crystal & space group & case & method & remark & top optical phonon [cm-1] \\
\hline
ordered GaAs0.5Sb0.5 & Cm, No. 8 & - & r2SCAN & without LO-TO splitting & 255 \\
antiperovskite Ca3SnO & Pm-3m, No. 221 & ε_biax = +2.25% in the (110) plane, all other strains zero & PET-OMat-S+D3(BJ) (machine-learned potential) & without LO-TO splitting & 284 \\